DFT results

Crystal & Space group & Case & Theory & Remark & Result \\
\hline
gas-phase reaction P(OMe)3 + NH3 → P(NH2)(OMe)2 + MeOH & - & - & transition-state theory on ωB97M(2)//PBE0-D3(BJ) & not checked against measurements; the barrier from the reactants' complex may be much higher & common logarithm of the pseudo-unimolecular rate constant in s⁻¹ at 200 °C with the co-reactant at 100 Pa -20.4; common logarithm of the pseudo-unimolecular rate constant in s⁻¹ at 300 °C with the co-reactant at 100 Pa -16.5; common logarithm of the pseudo-unimolecular rate constant in s⁻¹ at 400 °C with the co-reactant at 100 Pa -13.7 \\
Nb(110) + 0.8 Cl nm⁻² (terrace) & - & etch step *NbOCl2 + *Cl → NbOCl3(g) (the Nb is an adatom, and takes Cl from the terrace), lateral cell area of 1.23 nm² & RPBE//r2SCAN+rVV10 & not checked against measurements; a higher saddle may lie on the way & E_act 0.59 eV; reverse barrier height referenced to the adsorbed products 0.18 eV; effective barrier including desorption, defined as the largest rise from any state to a later state 3.06 eV \\
Sn atom at the Cu/Ta2N coincidence interface with Cu(111) parallel to Ta-terminated trigonal Ta2N(0001) & - & substitution at the most compressed Cu site, coverage one solute per 0.72 nm², 13 and 9 surface cells matched, relative rotation 13.9°, Ta2N strained -1.2% and -1.2% & DFT-r2SCAN & not checked against measurements; an idealized interface, with no sites tried inside the Ta2N & segregation energy ΔE_seg from a bulk Cu substitutional site (negative if bound) 0.63 eV \\
dissociative electron attachment to gas-phase HfCl3Br yielding Br⁻ and HfCl3 & - & - & PBE0-D3(BJ)//ωB97X-D3(BJ) & not checked against measurements & reaction threshold energy from thermochemistry at 0 K 1.25 eV \\
ordered Hf0.5Zr0.5O2 & P-1, no. 2 & H_i defect, alloy with an ordered atomic arrangement & r2SCAN with HSE06 band edges & a lower state may be missing & most positive stable charge state 1 e; lowest stable charge state -1 e \\
CH2C* + O* -> CHC* + OH* on Mo (321) & - & - & RPBE//rev-vdW-DF2 & not checked against measurements & ΔE_rxn (species adsorbed separately) -0.08 eV \\
Y3Al5O12 garnet & - & Ni_Al defect, site 16a, first coordination shell 6 × O, average site–O distance 1.92 Å & DFT-HSE06 & this method missed its lab check on levels & photoluminescence linewidth at 300 K for recombination of a conduction-band electron with the defect in charge state 0 0.83 eV \\
α-cristobalite SiO2(101) with 4.9 single silanols per nm² & - & band of the O-H stretch of hydrogen-bonded OH bonded to Si (the lower in wavenumber of 2 such; one mode per cell) at the reacting site after the step O-H* + Hf(MeCp)2Me(OMe) → O-Hf(MeCp)2(OMe)* + CH4, 1.6 nm² cell & r2SCAN+rVV10 & such values missed their lab check in r2SCAN+rVV10; the product may have lower forms; rough for a hydrogen-bonded group & anharmonic vibrational frequency in the Morse approximation 3220 cm-1 \\